Computed values

* Mg2LaInSi (space group I4mm): DFT-PBEsol stiffness matrix element C33 81.22 GPa, stiffness matrix element C44 34.11 GPa, free-carrier plasma energy averaged over all directions 3.720 eV, in-plane Drude plasma frequency 3.296 eV, intraband plasma energy for polarisation parallel to the c axis 4.449 eV, ⟨ρλ⟩ (orientational average) 16.07 10⁻¹⁶ Ω m²
* Hf2TiGeC4 (space group P3m1): DFT-PBEsol directional harmonic mean hole mass ⟨1/mh*⟩⁻¹ 1.387 m_e, GH 47.08 GPa, Hill Young's modulus EH 128.5 GPa, stiffness matrix element C11 235.2 GPa, stiffness matrix element C12 119.0 GPa
* GaTaO4 (space group Cmmm): DFT-PBEsol bulk modulus 207 GPa
* Cd3Zn2S4Se (space group R3m), [11-20] axis strained uniaxially by -1%: BEEF-vdW cell volume per atom 24.7 Å3/atom
* GaAlP2 (space group P3m1), +1% uniaxial strain along [11-20]: DFT (LDA) cell volume per atom 20.2 Å3/atom
* RbKCaH4 (space group I4mm): SevenNet-l3i5 (machine-learned potential) lowest zone-center optical phonon frequency (negative if imaginary) 68.87 1/cm
* Y4Te3S4 (space group C2/m), +1.2% shear deformation between [100] and [010]: DFT-PBEsol E_strain 0.311 meV/atom, stress in shear 0.311 GPa
* MgZnSe2 (space group I-42d): r²SCAN+D3(BJ)-ATM ⟨ε∞⟩ 5.178, n∞ (orientational average) 2.276, refractive index difference ne − no 0.016
* Mg2MnI6 (space group C2/m): DFT-HSE06 calculated electronic band gap 3.57 eV
* RbSnP (space group R3m): DFT-PBEsol (remark: without LO-TO splitting) highest-frequency Γ mode without LO–TO splitting 298 1/cm
* In5N2P2As (space group R3m), +1.6% biaxial strain parallel to (0001): rev-vdW-DF2 mean density of states in a window of roughly ±0.2 eV centred on EF 0.088 states/eV per atom
* Zr2NbCo2 (space group Immm), +1.2% biaxial strain parallel to (001): DFT-r2SCAN mean density of states in a window of roughly ±0.2 eV centred on EF 0.816 states/eV per atom, E_strain 3.938 meV/atom, ⟨σ∥⟩ (tension positive) 3.215 GPa